Simulation summary

intermediate of the gas-phase ligand exchange Ir(acac)(cod) + SiH(CH3)3 → IrH(cod) + Si(CH3)3(OC(CH3)(CHC(CH3)(O))), singlet, whose only reacting bonds are the old Ir-O and the new Ir-H; acac: acetylacetonate, cod: 1,5-cyclooctadiene by PBE0-D3(BJ)//ωB97X-D3(BJ) (remark: not checked against measurements) => ΔH(298 K) relative to separated reactants -29.2 kJ/mol